Calculated properties

According to DFT (r2SCAN), Y3AgZn3Si2 (P-62m) has a heat of formation of -0.63 eV per atom.
At the MACE-MPA-0 (machine-learned potential) level, NaCu3O2 (P2) shows a heat of formation of -0.73 eV per atom.
At the DFT (r2SCAN) level, K2HSeI (P2_1/m) shows a heat of formation of -1.22 eV per atom.
According to DFT (PBEsol), LiCu2Rh3S6 (R-3) has a heat of formation of -0.52 eV per atom.
At the DFT (PBEsol) level, NiIn2 (P4/mmm) shows a heat of formation of -0.12 eV per atom.
At the LAK level, Ti2VBi (P4/mmm) shows a heat of formation of 0.07 eV per atom.
At the DFT (r2SCAN) level, CaMgGe (P6_3mc) shows a heat of formation of -0.58 eV per atom.
According to DFT (PBEsol), K2CaZnF6 (Fm-3m) has a heat of formation of -3.00 eV per atom.
At the DFT (r2SCAN) level, BeHg2Zn2Se5 (I-4m2) shows a heat of formation of -0.58 eV per atom.
At the hybrid DFT (HSE06) level, Mg3ZnGe4As8 (P1) shows a heat of formation of -0.31 eV per atom.
According to PET-OMAD-S (machine-learned potential), Ag2HgSnS2Se2 (Fmm2) has a heat of formation of -0.22 eV per atom.
According to r2SCAN+D3(BJ), Cd2Ga2O5 (R3m) has a heat of formation of -1.58 eV per atom.
At the DFT (LDA) level, ScAgTe2 (P-3m1) shows a heat of formation of -0.79 eV per atom.
At the rev-vdW-DF2 level, Ba3SrN4Br2 (P1) (remark: doubtful: it includes the strain energy of another functional's geometry) shows a heat of formation of -1.34 eV per atom.
According to DFT (r2SCAN), Ta2W3N5 (P-6m2) has a heat of formation of -0.61 eV per atom.
According to vdW-DF, La2ScAg (P4mm) has a heat of formation of -0.09 eV per atom.